transition-state theory on r2SCAN-D4//ωB97M-V predicts that the gas-phase reaction Ir(acac)(chd) + H2 → IrH(chd) + Hacac (acac: acetylacetonato, chd: 1,3-cyclohexadiene) (remark: not checked against measurements; the saddle lies below the separated products; oxidative addition wasn't searched) has a log10 of the rate per molecule in s⁻¹ under 100 Pa of the co-reactant (200 °C) of -7.4, a log10 of the rate per molecule in s⁻¹ under 100 Pa of the co-reactant (300 °C) of -5.4 and a log10 of the rate per molecule in s⁻¹ under 100 Pa of the co-reactant (400 °C) of -4.0.
transition-state theory on CCSD(T)//PBE0-D3(BJ) predicts that the gas-phase reaction SiMe3(NMe2) + HF → SiMe3F + HNMe2 (remark: not checked against measurements; the barrier from the reactants' complex may be much higher) has a log10 of the rate per molecule in s⁻¹ under 100 Pa of the co-reactant (200 °C) of 0.1, a log10 of the rate per molecule in s⁻¹ under 100 Pa of the co-reactant (300 °C) of 0.4 and a log10 of the rate per molecule in s⁻¹ under 100 Pa of the co-reactant (400 °C) of 0.6.
transition-state theory on ωB97M(2)//PBE0-D3(BJ) gives the gas-phase reaction VMe4 + NH3 → VMe3(NH2) + CH4 (remark: not checked against measurements; the barrier from the reactants' complex may be much higher) a log10 of the rate per molecule in s⁻¹ under 100 Pa of the co-reactant (200 °C) of -5.0, a log10 of the rate per molecule in s⁻¹ under 100 Pa of the co-reactant (300 °C) of -3.7 and a log10 of the rate per molecule in s⁻¹ under 100 Pa of the co-reactant (400 °C) of -2.8.